First-principles data

r2SCAN gives Gd1 O7 Sb1 Sc1 Y1 in Imma a quadrupole coupling size (Sb) of 154 MHz and a highest NQR line (Sb) of 45.1 MHz.

r2SCAN+rVV10 predicts that I6 K1 La1 Li2 in R3 has a quadrupole coupling size (La) of 11.1 MHz and a highest NQR line (La) of 2.39 MHz.